## As1 Ru1 Sb1 (Pmn2_1), neutral Sb-site vacancy, -1% biaxial epitaxial strain on (010) (ordered-phase indexing), 24-atom simulation cell, elemental phases as reference
r2SCAN meta-GGA results
remark: doubtful: it includes the strain energy of another functional's geometry
E_form: 2.70 eV

## Hf1 Te4 Ti1 (P-3m1), neutral Hf-site vacancy, 24 atoms per supercell, pure elements as reference
MACE-MPA-0 (machine-learned potential) results
remark: doubtful: it includes the strain energy of another functional's geometry
E_form: 3.56 eV

## Ge3Si3N8 (Pm)
PBEsol+D3 results
volume: 11.5 Å³ per atom

## (11-20) C4 Hf3 Ti1 surface (R-3m), 4.8 Å thick layer
DFT-LDA results
density of states N(E) averaged over approximately E_F ± 0.2 eV: 0.487 states/eV per atom

## Br3 Cs2 I3 Mg2 (P-6m2), Ag at the Mg position, on 1 of 6 sublattice sites
r2SCAN meta-GGA results
net μ_spin per cell: 1 μB
largest atomic spin magnetic moment: 0.188 μB

## 2H-WSSe (P6_3mc), free-standing 2D crystal, 2L
PBE+D3(BJ) results
hole effective mass m_h* harmonically averaged over directions: 1.063 mₑ

## Ir1 Ni1 Si4 (C2/m)
PET-OMat-S (machine-learned potential) results
volume: 14.5 Å³ per atom

## Hf2ZrTaSe8 (C2/m), sheet, 2 layers
PBE+D3(BJ) results
cleavage energy E_cl: 0.50 J/m²

## S1 Sb2 Te2 (R3m)
MACE-MPA-0+D3(BJ) (machine-learned potential) results
G_VRH: 19.16 GPa
Hill-averaged Young's modulus: 50.64 GPa
elastic tensor component C11: 75.59 GPa
elastic tensor component C12: 32.19 GPa
elastic tensor component C13: 37.24 GPa
elastic tensor component C33: 61.33 GPa

## (010) monoclinic LiYO2 surface (P2_1/c), 9.1 Å thick layer
HSE06@PBE results
computed E_gap: 4.42 eV

## Nb2CS2 (R-3m)
optB88-vdW results
density of states N(E) averaged over approximately E_F ± 0.2 eV: 0.298 states/eV per atom

## (11-20) C1 Ge1 Si1 Sn1 surface (P3m1), 7.4 Å thick layer
PBEsol+D3 results
remark: doubtful: it includes the strain energy of another functional's geometry
γ_surf: 1.05 J/m²

## (11-20) hcp Al surface, 7.1 Å thick layer
DFT (PBEsol) results
remark: doubtful: it includes the strain energy of another functional's geometry
γ_surf: 1.15 J/m²
measured: Al (phase not stated): mean surface energy 1.08 J/m² (at melting point)

## zinc-blende GaAs
DFT-LDA results
isotropic aggregate V_P: 4.996 km/s
transverse sound velocity v_t of the polycrystalline aggregate: 2.916 km/s
Debye temperature from elastic constants: 342.6 K
measured: longitudinal speed of sound 5.24 km/s, transverse speed of sound 3.35 km/s (single crystal, 300 K, piezoelectrically active shear mode), Debye temperature 344 K (0 K)

## monoclinic InSe (C2/m)
MACE-MPA-0+D3(BJ) (machine-learned potential) results
volume: 26.4 Å³ per atom

## (001) B27 TiSi surface, 7.4 Å thick layer
rev-vdW-DF2 results
remark: doubtful: it includes the strain energy of another functional's geometry
γ_surf: 2.70 J/m²